DFT results

1. Co2F5 (space group Cc, No. 9): r2SCAN+U C44 35.5 GPa, C55 33.3 GPa, C66 27.8 GPa, C15 3.6 GPa, C25 0.6 GPa, C35 3.7 GPa
2. Mg4PtZn3 (space group P4/mmm, No. 123): r²SCAN (remark: elastically unstable) C11 70.2 GPa, C12 72.4 GPa, C13 65.6 GPa, C33 68.8 GPa, C44 62.4 GPa, C66 63.1 GPa
3. In2Te2S (space group I41md, No. 109): r2SCAN+rVV10 (remark: elastically unstable) C11 48.1 GPa, C12 11.6 GPa, C13 5.1 GPa, C33 26.3 GPa, C44 9.4 GPa, C66 -7.1 GPa
4. ScIrPtIn (space group I-4m2): r²SCAN C11 256 GPa, C12 128 GPa, C13 142 GPa, C33 268 GPa, C44 96.7 GPa, C66 115 GPa
5. YRuIrGe2 (space group I-4m2, No. 119): r²SCAN C11 266 GPa, C12 117 GPa, C13 99.3 GPa, C33 254 GPa, C44 73.2 GPa, C66 107 GPa
6. Cd(H2PO3)2·H2O (space group P-1): r2SCAN+rVV10 C24 2.3 GPa, C25 -1.2 GPa, C26 4.7 GPa, C34 -11.2 GPa, C35 -2.3 GPa, C36 0.7 GPa
7. Au8In2Al (space group Immm, No. 71): r²SCAN C44 26.8 GPa, C55 25.6 GPa, C66 32.8 GPa
8. GdTi2O5 (space group Pbam, No. 55): r2SCAN+U C11 178 GPa, C12 118 GPa, C13 123 GPa, C22 329 GPa, C23 112 GPa, C33 256 GPa
9. Ir2In2Ga (space group Immm): r²SCAN C11 253 GPa, C12 127 GPa, C13 122 GPa, C22 331 GPa, C23 98.3 GPa, C33 189 GPa
10. FeIr3 (space group Pm-3m, No. 221): r²SCAN C11 447 GPa, C12 236 GPa, C44 217 GPa
11. Ca2NiP2 (space group C2/m): r²SCAN C11 130 GPa, C12 35.3 GPa, C13 56.4 GPa, C22 169 GPa, C23 38.7 GPa, C33 125 GPa
12. zirconium monotelluride (ZrTe) (space group P4/nmm, No. 129): r2SCAN+rVV10 C11 157 GPa, C12 75.6 GPa, C13 22.8 GPa, C33 43.5 GPa, C44 25.2 GPa, C66 93.1 GPa
13. DyZnIn (space group P63/mmc, No. 194): r²SCAN C11 157 GPa, C12 46.2 GPa, C13 44.3 GPa, C33 91.5 GPa, C44 58.6 GPa
14. LiSnI3 (space group Cmc21, No. 36): r2SCAN+rVV10 (remark: elastically unstable) C44 -0.7 GPa, C55 5.2 GPa, C66 2.3 GPa
15. Ba2CaGa2P4 (space group C2/m, No. 12): r2SCAN+rVV10 C11 86.3 GPa, C12 25.9 GPa, C13 27.0 GPa, C22 110 GPa, C23 31.5 GPa, C33 102 GPa
16. AgPd2AuO4 (space group P2/m): r²SCAN C46 2.7 GPa
17. Ti3IrS6 (space group R-3, No. 148): r²SCAN C15 -2.6 GPa
18. BiCu2VO6 (space group P-1, No. 2): r²SCAN C44 52.3 GPa, C55 29.0 GPa, C66 30.3 GPa, C14 -6.3 GPa, C15 -3.4 GPa, C16 -0.4 GPa
19. RbGaH2AsO4F3 (space group C2/c, No. 15): r²SCAN C44 11.7 GPa, C55 24.0 GPa, C66 11.2 GPa, C15 -4.5 GPa, C25 5.4 GPa, C35 -14.0 GPa
20. Sr2Ir2Si (space group C2/c): r²SCAN C46 3.7 GPa
21. La13Zn2 (space group P-1, No. 2): r²SCAN C45 0.5 GPa, C46 0.6 GPa, C56 -0.1 GPa
22. cesium hexahydroperoxostannate (Cs2SnO12H6) (space group P-3, No. 147): r2SCAN+rVV10 C11 42.7 GPa, C12 17.5 GPa, C13 19.7 GPa, C33 75.7 GPa, C44 14.4 GPa, C14 0.6 GPa
23. Cs2Pd3S4 (space group Fmmm, No. 69): r2SCAN+rVV10 C44 10.7 GPa, C55 9.5 GPa, C66 15.6 GPa
24. K3Pb2NpTe6 (space group C2/m): r2SCAN+rVV10 C46 9.8 GPa